First-principles data

formula	space group	system	method	remark	substitution energy [eV]
intermetallic ZnSnBi2	I-42d, No. 122	Sc_Sn defect, on 1 of 8 sublattice sites	LDA	doubtful: it includes the strain energy of another functional's geometry	-0.13
intermetallic MgLa2Zn3Al4	C222, No. 21	Ga_Al defect (site 1 of 3), on 1 of 12 sublattice sites	SevenNet-0 (machine-learned potential)	-	-0.05
Mg3Cd5Te8	Pm	Bi substituting for Te (site 4 of 8), 1 in 16	r²SCAN	-	2.44
cesium copper sulfide CsCu3S2	P-3m1, No. 164	As_S defect, on 1 of 12 sublattice sites	WC	doubtful: it includes the strain energy of another functional's geometry	2.50
NbTaCN	P3m1, No. 156	Cl_N defect (site 3 of 3), on 1 of 12 sublattice sites	r²SCAN	-	4.88
ZnY6Te3S2	C2/m, No. 12	P_S defect, on 1 of 6 sublattice sites	PBEsol	-	0.72
MoMnFeGa	F-43m	Sn substituting for Ga, 1 in 8	HSE06	doubtful: it includes the strain energy of another functional's geometry	1.31
zirconium titanium arsenide ZrTiAs2	P63mc, No. 186	Mo_Ti defect, on 1 of 8 sublattice sites	PET-OMat-S (machine-learned potential)	-	2.09
tungsten oxide WO3	Pm-3m, No. 221	Cu_W defect, on 1 of 8 sublattice sites	r²SCAN	-	12.41
SrAg2Al2	Cmme	Cd substituting for Al (4-fold site), 1 in 12	HSE06	-	0.04
scandium indium aluminum carbide Sc2InAlC	P4/mmm, No. 123	Ga_In defect, on 1 of 6 sublattice sites	PET-OMAD-S (machine-learned potential)	-	-0.18
pseudowollastonite-type SrSiO3	-	Ca_Sr defect (site 2 of 2), on 1 of 6 sublattice sites	r2SCAN+D3(BJ)-ATM	doubtful: it includes the strain energy of another functional's geometry	0.17
LiGaSi2O6	C2/c	Bi substituting for Si, 1 in 8	PBEsol	-	7.55
Cs3BP2	C2/c, No. 15	Se_P defect, on 1 of 8 sublattice sites	PET-OMat-S (machine-learned potential)	-	-0.45
intermetallic LaAuCuGa2	Cmme, No. 67	Zn_Au defect, on 1 of 6 sublattice sites	HSE06	doubtful: it includes the strain energy of another functional's geometry	0.22
epsilon-Al8Fe5	-	Bi_Fe defect (13-fold site), on 1 of 10 sublattice sites	LDA	doubtful: it includes the strain energy of another functional's geometry	3.48